Calculated properties

Formula; Theory; Remark; Result
the reaction TiNI2* + H* → TiNI* + HI* on N/Ti-terminated TiN(100); harmonic transition-state theory on r2SCAN+rVV10//rev-vdW-DF2; "the same calculation in rev-vdW-DF2 missed its lab check on barriers; a lower minimum than the products' lies just after the saddle; only an estimate, as no saddle converged"; log10 of the reverse rate constant in s⁻¹ at 300 °C, per site at unit coverages 13.1
dissociation of SiH2OCH(CH2N(CH3)2)(CH3)* into SiHOCH(CH2N(CH3)2)(CH3)* and H* on Si-terminated NiSi2(111); RPBE//rev-vdW-DF2; -; activation energy from the adsorbed reactant 0.87 eV